| Formula | Space group | Functional | Result |
|---|---|---|---|
| Zr9Ni11 | I4/m, no. 87 | r2SCAN meta-GGA | magnetic moment 0.0 μ_B/atom |
| LiNbN2 | R-3m, no. 166 | HSE06 hybrid DFT | calculated minimum direct band gap 1.24 eV |
| NaAu2 | Fd-3m, no. 227 | r2SCAN meta-GGA | modulus of rigidity (G) 31 GPa; Young modulus 82 GPa |
| KTlAl2O4 | R-3, no. 148 | r2SCAN meta-GGA | crystal density 5.15 g/cm³; energy above the convex hull of competing phases 0 meV/atom; cohesion energy 5.25 eV per atom |
| LaPt2AlGe | P4/nmm, no. 129 | r2SCAN meta-GGA | volume per atom 20 Å³ per atom |
| RbAg2VS4 | P2, no. 3 | HSE06 hybrid DFT | calculated band gap E_g 1.6 eV |
| NaMnF4 | P21/c | r2SCAN+rVV10 | formation energy from the elements -3.0 eV per atom |
| CsLaS2 | R-3m, no. 166 | HSE06 hybrid DFT | calculated minimum direct band gap 3.57 eV |